| compound | space group | case | functional | remark | result |
|---|---|---|---|---|---|
| monoclinic Ga2O3 | - | Mg_{Ga}–Al_{Ga} complex, charge +1, spin 1, on the Ga site with 6 O at a mean 2.00 Å and the Ga site with 6 O at a mean 2.00 Å, about C1 symmetry, nucleus: O with 1 Ga at 1.93 Å, 1 Al at 2.00 Å and 1 Mg at 2.16 Å, 3.23 Å from the atom with the most spin | DD-PBE0 on HSE06 geometries | - | Fermi contact hyperfine coupling a_iso of ¹⁷O -27.1 MHz; ¹⁷O dipolar hyperfine coupling T (A∥ = a_iso + 2T) -64.6 MHz; ¹⁷O quadrupolar coupling constant CQ -14.1 MHz; spin-up minus spin-down electron count in the atom's Voronoi cell 0.868 electrons |
| baddeleyite-type HfO2 | - | N_{i}–Nb_{Hf} complex, charge +1, spin 1/2, about C1 symmetry, nucleus: O with 2 Hf at 2.06 Å and 1 Nb at 2.10 Å, 2.6 Å from the atom with the most spin | PBEsol on HSE06 geometries | this charge is never the stable one | Fermi contact hyperfine coupling a_iso of ¹⁷O -6.36 MHz; ¹⁷O dipolar hyperfine coupling T (A∥ = a_iso + 2T) -5.58 MHz; ¹⁷O quadrupolar coupling constant CQ -1.35 MHz; spin-up minus spin-down electron count in the atom's Voronoi cell 0.034 electrons |
| HfZrO4 | Pc | Al on Hf's site next to La on Zr's site, polar orthorhombic phase, Hf and Zr in alternate (001) planes, charge -1, spin 1/2, about C1 symmetry, nucleus: O with 2 Zr at 2.04 to 2.17 Å and 1 Hf at 2.13 Å, 4.57 Å from the atom with the most spin | DFT-HSE06 | this charge is never the stable one | Fermi contact hyperfine coupling a_iso of ¹⁷O -6.21 MHz; ¹⁷O dipolar hyperfine coupling T (A∥ = a_iso + 2T) -5.44 MHz; ¹⁷O quadrupolar coupling constant CQ 1.42 MHz; asymmetry parameter η 0.72; spin-up minus spin-down electron count in the atom's Voronoi cell 0.030 electrons; spin-up minus spin-down s occupation in the atom's PAW sphere 0.001 electrons |
| rutile GeO2 | P42/mnm | Cr on Ge's site, charge -1, spin 3/2, about D2h symmetry, nucleus: O with 3 Ge at 1.86 to 1.92 Å, 3.46 Å from the atom with the most spin, mean of 4 alike | PBEsol on HSE06 geometries | - | Fermi contact hyperfine coupling a_iso of ¹⁷O -1.79 MHz; ¹⁷O dipolar hyperfine coupling T (A∥ = a_iso + 2T) -0.26 MHz; ¹⁷O quadrupolar coupling constant CQ 7.74 MHz; spin-up minus spin-down electron count in the atom's Voronoi cell 0.003 electrons |
| rutile SnO2 | - | N_{O}–Al_{Sn} complex, charge -1, spin 1/2, about C2v symmetry, nucleus: O with 3 Sn at 2.06 to 2.08 Å, 2.99 Å from the atom with the most spin, mean of 4 alike | DFT-HSE06 | - | Fermi contact hyperfine coupling a_iso of ¹⁷O -2.25 MHz; ¹⁷O dipolar hyperfine coupling T (A∥ = a_iso + 2T) -1.95 MHz; ¹⁷O quadrupolar coupling constant CQ 6.52 MHz; asymmetry parameter η 0.05; spin-up minus spin-down electron count in the atom's Voronoi cell 0.010 electrons; p contribution to the site's PAW-sphere spin magnetisation 0.007 electrons |
| zincite (ZnO) | - | Pd_{Zn} center, charge 0, spin 1, about Cs symmetry, nucleus: O with 3 Zn at 1.97 Å and 1 Pd at 2.14 Å, 2.14 Å from the atom with the most spin, mean of 2 alike | PBEsol on HSE06 geometries | - | Fermi contact hyperfine coupling a_iso of ¹⁷O -30.6 MHz; ¹⁷O dipolar hyperfine coupling T (A∥ = a_iso + 2T) -13.8 MHz; ¹⁷O quadrupolar coupling constant CQ -2.18 MHz; spin-up minus spin-down electron count in the atom's Voronoi cell 0.187 electrons |
| rutile (TiO2) | - | F_{O}–Al_{Ti} complex, charge -1, spin 1/2, about C1 symmetry, nucleus: O with 1 Al at 1.88 Å and 2 Ti at 1.89 to 1.98 Å, 1.98 Å from the atom with the most spin | r2SCAN on HSE06 geometries | in a test radical the isotropic part was over 25% off the all-electron value | Fermi contact hyperfine coupling a_iso of ¹⁷O 2.56 MHz; ¹⁷O dipolar hyperfine coupling T (A∥ = a_iso + 2T) 0.29 MHz |
| monoclinic ZrO2 | - | Zn_{Zr} center, charge -1, spin 1/2, about C1 symmetry, nucleus: O with 1 Zn at 2.00 Å and 2 Zr at 2.02 to 2.08 Å, 2.72 Å from the atom with the most spin | PBEsol on HSE06 geometries | this charge is never the stable one | Fermi contact hyperfine coupling a_iso of ¹⁷O -9.04 MHz; ¹⁷O dipolar hyperfine coupling T (A∥ = a_iso + 2T) -7.81 MHz; ¹⁷O quadrupolar coupling constant CQ -2.04 MHz; spin-up minus spin-down electron count in the atom's Voronoi cell 0.049 electrons |
| quartz (SiO2) | P3221 | K_{i}–Zr_{Si} complex, charge 0, spin 1/2, about C1 symmetry, nucleus: O with 1 Si at 1.58 Å and 1 Zr at 1.98 Å, 1.98 Å from the atom with the most spin | DD-PBE0 on HSE06 geometries | this charge is never the stable one | Fermi contact hyperfine coupling a_iso of ¹⁷O 0.75 MHz; ¹⁷O dipolar hyperfine coupling T (A∥ = a_iso + 2T) -2.57 MHz; ¹⁷O quadrupolar coupling constant CQ -2.97 MHz; spin-up minus spin-down electron count in the atom's Voronoi cell 0.044 electrons |
| periclase (MgO) | - | Va_{O}–Ga_{Mg} complex, charge 0, spin 1/2, about C4v symmetry, nucleus: O with 6 Mg at 2.10 to 2.11 Å, 4.51 Å from the atom with the most spin, mean of 4 alike | r2SCAN on HSE06 geometries | in a test radical the isotropic part was over 25% off the all-electron value | Fermi contact hyperfine coupling a_iso of ¹⁷O -30.5 MHz; ¹⁷O dipolar hyperfine coupling T (A∥ = a_iso + 2T) -3.16 MHz |
| InGaZnO4 | P2/m | W_{In} center, Ga and Zn ordered in rows, charge +1, spin 1, on the In site with 6 O at a mean 2.19 Å, about C2h symmetry, nucleus: O with 1 Ga at 1.96 Å and 3 In at 2.19 to 2.23 Å, 3.94 Å from the atom with the most spin, mean of 4 alike | DFT-HSE06 | sensitive to the k-mesh | Fermi contact hyperfine coupling a_iso of ¹⁷O -2.64 MHz; ¹⁷O dipolar hyperfine coupling T (A∥ = a_iso + 2T) -0.49 MHz; ¹⁷O quadrupolar coupling constant CQ -1.39 MHz; asymmetry parameter η 0.82; spin-up minus spin-down electron count in the atom's Voronoi cell 0.004 electrons; spin-up minus spin-down s occupation in the atom's PAW sphere 0.001 electrons |
| α-Al2O3 | R-3c | interstitial Ru, charge +1, spin 1/2, about Ci symmetry, nucleus: O with 4 Al at 1.85 to 1.99 Å, 4.69 Å from the atom with the most spin, mean of 2 alike | DFT-HSE06 | - | Fermi contact hyperfine coupling a_iso of ¹⁷O -4.45 MHz; ¹⁷O dipolar hyperfine coupling T (A∥ = a_iso + 2T) -0.57 MHz; ¹⁷O quadrupolar coupling constant CQ 2.29 MHz; asymmetry parameter η 0.66; spin-up minus spin-down electron count in the atom's Voronoi cell 0.004 electrons; p contribution to the site's PAW-sphere spin magnetisation 0.002 electrons |
| tetragonal SrTiO3 | I4/mcm | Cr_{Ti} center, charge +1, spin 1/2, about C1 symmetry, nucleus: O with 1 Cr at 1.75 Å, 1 Ti at 2.28 Å and 3 Sr at 2.63 to 2.82 Å, 1.75 Å from the atom with the most spin | r2SCAN on HSE06 geometries | some of the distortion may be the host's own; in a test radical the isotropic part was over 25% off the all-electron value | Fermi contact hyperfine coupling a_iso of ¹⁷O 8.23 MHz; ¹⁷O dipolar hyperfine coupling T (A∥ = a_iso + 2T) -4.13 MHz |
| bixbyite In2O3 | Ia-3 | Ru on In's site, charge +1, spin 1, on the In site with 6 O at a mean 2.18 Å, about Ci symmetry, nucleus: O with 1 Ru at 1.97 Å and 3 In at 2.22 to 2.30 Å, 1.97 Å from the atom with the most spin, mean of 2 alike | r2SCAN on HSE06 geometries | in a test radical the isotropic part was over 25% off the all-electron value | Fermi contact hyperfine coupling a_iso of ¹⁷O -7.40 MHz; ¹⁷O dipolar hyperfine coupling T (A∥ = a_iso + 2T) 4.34 MHz |
| hafnon (HfSiO4) | - | H_{i}–La_{Hf} complex, charge +1, spin 1/2, about C1 symmetry, nucleus: O with 1 Si at 1.65 Å and 1 Hf at 2.08 Å, with the most spin | DD-PBE0 on HSE06 geometries | the defect's images may have set the spin's place | Fermi contact hyperfine coupling a_iso of ¹⁷O -61.0 MHz; ¹⁷O dipolar hyperfine coupling T (A∥ = a_iso + 2T) -91.3 MHz; ¹⁷O quadrupolar coupling constant CQ -9.15 MHz; spin-up minus spin-down electron count in the atom's Voronoi cell 0.555 electrons |
| bixbyite Y2O3 | - | Zr_{Y}–Si_{Y} complex, charge +1, spin 1/2, on the Y site with 6 O at a mean 2.28 Å and the Y site with 6 O at a mean 2.28 Å, about C1 symmetry, nucleus: O with 1 Zr at 2.14 Å and 3 Y at 2.29 to 2.36 Å, 2.14 Å from the atom with the most spin | DD-PBE0 on HSE06 geometries | this charge is never the stable one | Fermi contact hyperfine coupling a_iso of ¹⁷O -9.62 MHz; ¹⁷O dipolar hyperfine coupling T (A∥ = a_iso + 2T) -2.63 MHz; ¹⁷O quadrupolar coupling constant CQ -1.17 MHz; spin-up minus spin-down electron count in the atom's Voronoi cell 0.022 electrons |
| hexagonal La2O3 | P-3m1 | Sc on La's site, charge +1, spin 1/2, about Cs symmetry, nucleus: O with 1 Sc at 2.01 Å and 3 La at 2.45 to 2.62 Å, 3.01 Å from the atom with the most spin, mean of 2 alike | r2SCAN on HSE06 geometries | in a test radical the isotropic part was over 25% off the all-electron value | Fermi contact hyperfine coupling a_iso of ¹⁷O -9.08 MHz; ¹⁷O dipolar hyperfine coupling T (A∥ = a_iso + 2T) -10.4 MHz |